First-principles data

MnHgSeTe(11-20) slab (P3m1, #156), thickness t = 8.8 Å
functional: GGA-PBEsol
remark: not the ground state
ionization energy: 4.78 eV

MgC4H4O4 (C2, #5), neutral O vacancy (VO) (site 1 of 2), 26 atoms per supercell
functional: GGA-PBEsol
mean outward relaxation of the nearest neighbours around the defect: -0.129 Å
greatest distance moved by any host atom: 0.674 Å

Hf3S4Se2 (P3m1, #156), neutral Se vacancy (VSe) (site 1 of 2), relative to the pure elements, supercell of 36 atoms
functional: SCAN
remark: doubtful: it includes the strain energy of another functional's geometry
formation energy: 3.77 eV

NiCuSb2 (P-3m1), neutral Sb vacancy, 36-atom cell
functional: vdW-DF-cx
density of states N(E) averaged over approximately EF ± 0.4 eV: 0.424 states/eV per atom

ordered GaTe0.5Se0.5 (P-3m1, #164), 2D slab, N = 2 layers
functional: PBE+D4
conduction band minimum below the vacuum level: 4.26 eV

Fe3C (Pnma), Co substituting for Fe (13-fold site), 1 in 24
functional: GGA-PBEsol
density of states N(E) averaged over approximately EF ± 0.4 eV: 0.958 states/eV per atom
spin polarisation of the electronic states near the Fermi level: -5.96 %
net spin magnetization integrated over the cell: 38.85 μB
max. atomic spin moment ms: 1.762 μB

Ga4Al2SbPAs4 (C2)
functional: DFT-LDA
hole eff. mass (directional harmonic avg.): 0.126 m₀
enthalpy of mixing ΔH_mix from the C2 end members Ga2AlPAs2 and Ga2AlSbAs2: 3.900 meV/atom

PdNiSi2(110) slab (Pmm2, #25), thickness t = 4.6 Å
functional: r2SCAN meta-GGA
work function: 4.87 eV

Mg3Zn3SSe5(010) slab (Cm, #8), thickness t = 18.5 Å
functional: r2SCAN meta-GGA
theoretical smallest direct gap: 2.503 eV

In2AlGaP3As (Cm, #8)
functional: PBE+D3(BJ)-ATM
transverse wave speed cT in a polycrystalline solid: 2.910 km/s
Debye temperature ΘD from the average sound velocity: 337.2 K

HfSn3S8 (Cm, #8), Bi-for-Sn substitution (BiSn) (site 3 of 3), substituted fraction x = 1/6
functional: MACE-MPA-0+D3(BJ) (machine-learned potential)
substitution energy: 1.18 eV

ordered Ge0.5Si0.5P, Se-for-P substitution (SeP) (site 5 of 6) in a sheet, x_Se = 8.33%
functional: PBE+D3
remark: doubtful
work function: 4.15 eV

willemite-II silicon nitride, neutral N vacancy (VN), 28 atoms per supercell
functional: DFT-LDA
net spin magnetization integrated over the cell: 0.999 μB
max. atomic spin moment ms: 0.090 μB

Hg2ZnTe3 (Imm2), (010) surface, 13.8 Å film
functional: PBE+D3
conduction band minimum below the vacuum level: 4.04 eV

Ti3Ni4 (R-3)
functional: r2SCAN meta-GGA
density of states N(E) averaged over approximately EF ± 0.4 eV: 0.802 states/eV per atom

InGa2Al3Sb6 (P3m1), Hg substituting for Ga (site 2 of 2), 1 in 6
functional: r2SCAN meta-GGA
theoretical widest gap in the density of states around EF: 0.238 eV
theoretical ε(lowest unoccupied) − ε(highest occupied): 0.000 eV